Simulation summary

Task: estimate the DFT-r2SCAN result for trigonal Fe₅O₃Zr in P31m.
Answer: volume 11.5 Å^3/atom

Q: What does DFT-PBEsol give for monoclinic In₄O₈Sn in C2/m (-2.4% uniaxial strain parallel to [001])?
A: The volume is 14.4 Å^3/atom.

Q: What does DFT (LDA) give for BaCuSn2 in R-3m?
A: The volume is 26.2 Å^3/atom.

Q: What does MS0 give for hexagonal AlBaCu₂ in P6₃/mmc?
A: The volume is 22.8 Å^3/atom.

Task: estimate the DFT-r2SCAN result for orthorhombic Ge₂Si in Imma.
Answer: volume 21.8 Å^3/atom

Task: estimate the PET-OMAD-S (machine-learned potential) result for orthorhombic Cd₂MgSe₃ in Cmc2₁ (-1% (001) biaxial strain).
Answer: volume 27.2 Å^3/atom

Q: What does DFT-r2SCAN give for AlIn3P2AsSb in P1 (+1% uniaxial strain along [010])?
A: The volume is 27.1 Å^3/atom.

Q: What does MACE-MPA-0 (machine-learned potential) give for rhombohedral Cd₃HgTe₄ in R3m?
A: The volume is 36.9 Å^3/atom.